DFT results

bare C54-TiSi2(001), F atom (in F4Ta; bonded to Ta, and to Ti of the surface; one of 2 alike) of reacted TaF5 (split into F4Ta (on Si and Ti) and F (on Ti)), coverage 0.64 per nm² | r2SCAN+rVV10 (remark: the thin slab distorts; the surface is metastable, as it has a lower form; other products may be lower) | internuclear distance of the fluorine-tantalum bond 2.05 Å | length of the F-Ti bond to the substrate 2.04 Å | perpendicular height above the outermost heavy atom of the adsorbate-free substrate 2.1 Å